DFT results

A Zn atom (bonded to 4 O at 1.91 to 2.12 Å) in a-GaZnO (Ga:Zn = 1:5) (sample 4, generated by quenching, no defect introduced) was studied in LAK on r2SCAN geometries (remark: such values missed their lab check; a learned potential made the glass), where its quadrupole coupling C_Q of ⁶⁷Zn equals 23.7 MHz.
Within LAK on r2SCAN geometries, a Zn atom (bonded to 4 O; 3.70 Å from the defect) at interstitial H (charge -1; as H on metal; nearest metals In at 1.8 Å, Ga at 2.5 Å, Zn at 2.7 Å, In at 3.0 Å and Ga at 3.1 Å) in amorphous 3:2:1 indium-gallium-zinc oxide (remark: such values missed their lab check; a learned potential made the glass; usually not the lowest form at this charge) is found to have a quadrupole coupling C_Q of ⁶⁷Zn of 31.5 MHz.
A Zn atom (bonded to 4 O; 3.59 Å from the defect) at an O vacancy holding one H (charge -1; as H on metal; the missing O was bonded to 2 Ga and 2 Zn; nearest metals Zn at 1.8 Å, Zn at 2.2 Å, Ga at 2.7 Å, Ga at 3.1 Å and Ga at 3.4 Å) in amorphous 1:3:6 indium-gallium-zinc oxide was studied in r²SCAN (remark: such values missed their lab check; a learned potential made the glass; it may ionize in a larger cell; metals trap two of the electrons, and in HSE06 such forms are almost never as stable as charge +1), where its quadrupole coupling C_Q of ⁶⁷Zn equals -14.8 MHz and its field-gradient asymmetry η equals 0.66.
A Zn atom (neighbours O at 1.96, 1.98 and 2.00 Å; H at 1.64 Å; nearest metal Zn at 3.05 Å; 1.64 Å from the defect) at interstitial H (charge -1; as H on metal; nearest metals Zn at 1.6 Å, Zn at 1.8 Å, Zn at 3.0 Å, Zn at 3.6 Å and Ga at 3.7 Å) in amorphous 3:1:2 indium-gallium-zinc oxide was studied in HSE06 on r2SCAN geometries (remark: such values missed their lab check; a learned potential made the glass; usually not the lowest form at this charge; includes a lasting rearrangement of the glass; the sign means little, as η is near 1), where its quadrupole coupling C_Q of ⁶⁷Zn equals -19.8 MHz and its field-gradient asymmetry η equals 0.90.
Within LAK on r2SCAN geometries, a Zn atom (bonded to 4 O; 2.45 Å from the defect) at an O vacancy holding one H (charge +1; as H on metal; the missing O was bonded to 1 Ga and 3 Zn; nearest metals Ga at 1.8 Å, Zn at 2.3 Å, Zn at 2.4 Å, Zn at 2.5 Å and Zn at 3.6 Å) in amorphous Ga-Zn oxide (Ga:Zn = 1:2) (remark: such values missed their lab check; a learned potential made the glass) is found to have a quadrupole coupling C_Q of ⁶⁷Zn of 30.0 MHz.
Within LAK on r2SCAN geometries, a Zn atom (bonded to 4 O at 1.93 to 1.99 Å) in amorphous 5:1:6 indium-gallium-zinc oxide (sample 7, generated by quenching, no defect introduced) (remark: such values missed their lab check; a learned potential made the glass) is found to have a quadrupole coupling C_Q of ⁶⁷Zn of -19.8 MHz.
A Zn atom (neighbours O at 1.89, 1.90, 2.07 and 2.12 Å; nearest metal Zn at 2.89 Å; 2.42 Å from the defect) at interstitial H (charge +1; as a hydroxyl; nearest metals Zn at 2.4 Å, Zn at 2.5 Å, In at 2.7 Å, In at 2.7 Å and Zn at 3.0 Å) in a-InZnO (In:Zn = 1:2) was studied in HSE06 on r2SCAN geometries (remark: such values missed their lab check; a learned potential made the glass), where its quadrupole coupling C_Q of ⁶⁷Zn equals -31.4 MHz and its field-gradient asymmetry η equals 0.36.
Within HSE06 on r2SCAN geometries, a Zn atom (bonded to 4 O; 3.69 Å from the defect) at interstitial H (charge -1; as H on metal; nearest metals Zn at 1.7 Å, Zn at 1.7 Å, Zn at 2.9 Å, Zn at 3.1 Å and Zn at 3.2 Å) in a-InZnO (In:Zn = 1:5) (remark: such values missed their lab check; a learned potential made the glass; usually not the lowest form at this charge; the sign means little, as η is near 1) is found to have a quadrupole coupling C_Q of ⁶⁷Zn of -16.7 MHz.
Within LAK on r2SCAN geometries, a Zn atom (bonded to 5 O at 1.93 to 2.31 Å) in amorphous 2:1:3 indium-gallium-zinc oxide (sample 3, generated by quenching, no defect introduced) (remark: such values missed their lab check; a learned potential made the glass; the sign means little, as η is near 1) is found to have a quadrupole coupling C_Q of ⁶⁷Zn of 24.5 MHz.
Within LAK on r2SCAN geometries, a Zn atom (bonded to 4 O at 1.92 to 2.14 Å) in a-GaZnO (Ga:Zn = 1:1) (sample 4, generated by quenching, no defect introduced) (remark: such values missed their lab check; a learned potential made the glass) is found to have a quadrupole coupling C_Q of ⁶⁷Zn of 31.6 MHz.
A Zn atom (bonded to 5 O; 3.70 Å from the defect) at interstitial H (charge +1; as a hydroxyl; nearest metals In at 2.5 Å, Ga at 2.5 Å, Zn at 2.9 Å, In at 2.9 Å and In at 3.1 Å) in amorphous In-Ga-Zn oxide (In:Ga:Zn = 5:1:3) was studied in HSE06 on r2SCAN geometries (remark: such values missed their lab check; a learned potential made the glass; includes a lasting rearrangement of the glass), where its quadrupole coupling C_Q of ⁶⁷Zn equals 10.8 MHz.
Within LAK on r2SCAN geometries, a Zn atom (bonded to 4 O; 3.50 Å from the defect) at interstitial H (charge -1; as a hydroxyl; nearest metals Ga at 2.5 Å, In at 2.7 Å, In at 3.0 Å, Ga at 3.1 Å and Zn at 3.1 Å) in amorphous 1:2:1 indium-gallium-zinc oxide (remark: such values missed their lab check; a learned potential made the glass; it may ionize in a larger cell; metals trap two of the electrons, and in HSE06 such forms are almost never as stable as charge +1) is found to have a quadrupole coupling C_Q of ⁶⁷Zn of 31.3 MHz.